Calculated properties

Formula, Symmetry, Theory, Nd 5d orbital occupancy per atom, Te 5s orbital occupancy per atom, Centroid of the occupied Te 5s PDOS (E_VBM = 0) [eV], Te 5p orbital occupancy per atom, Centroid of the occupied Te 5p PDOS (E_VBM = 0) [eV]
neodymium(III) telluride, Pnma, r2SCAN+rVV10, 2.0, 1.7, -10.74, 4.5, -2.34